First-principles data

| crystal | case | method | mean length of its Ti-N bonds to the surface (before the kick) [Å] | mean length of its O-Ti bonds to the surface (before the kick) [Å] | mean Ti-O bond length within the group (before the kick) [Å] | total Bader charge of the group (before the kick) [e] | Bader charge of the kicked Ti (before the kick) [e] | mean Bader charge of the N bonded to it (before the kick) [e] |
|---|---|---|---|---|---|---|---|---|
| initially clean TiN(100) with 5.6 O atoms added per nm² | recoil ejection of TiO2 from the surface, kick along the outward normal to the group TiO2 as a whole with ligands that it shared with its neighbours, which has 2 Ti-N and 2 O-Ti bonds to the surface and whose Ti lies 1.04 Å below the highest atom, 0.71 nm² cell at 0 K | r2SCAN | 1.92 | 1.82 | 1.82 | -0.15 | 2.03 | -1.58 |